Computed values

At the PBEsol level, a slab model of the (100) surface of Ag4Al3 (about 11 Å thick ({211} on the underlying cubic axes), with Hg for the outermost Ag) shows a workfunction of 4.55 eV. At the HSE06 level, the (010) surface of Pd3NiZn2 (Cmmm) (12.7 Å film) (remark: doubtful) shows a workfunction of 4.45 eV. According to HSE06, the (100) surface of MnCo5Zn2 (I4/mmm) (8.0 Å film) (remark: doubtful) has a workfunction of 4.35 eV. At the HSE06 level, hexagonal Li2IrSi3(10-10) (P63/mmc) (4.3 Å film) shows a workfunction of 4.18 eV. According to HISS, the (110) surface of FeRhCoGa (F-43m) (8.2 Å film) (remark: doubtful: the cells may be in different spin or electronic states, so their differences needn't come from the stated change) has a workfunction of 4.59 eV. According to HSE06, tetragonal Nb2WMo(110) (P4/mmm) (9.0 Å film) has a workfunction of 4.64 eV. At the r2SCAN level, tetragonal RhCu4Zn5(110) (P4/mmm) (8.3 Å film) shows a workfunction of 4.74 eV. According to HSE06, monoclinic BaIn3Bi2(001) (C2/m) (7.9 Å film) has a workfunction of 2.92 eV.